With rev-vdW-DF2, we obtain for Ta₄Nb₄CP₇ [Imm2, #44] (remark: doubtful: it includes the strain energy of another functional's geometry) a mixing energy relative to TaNbP₂ and TaNbC₂ in the Pmm2 structure of 58.42 meV/atom.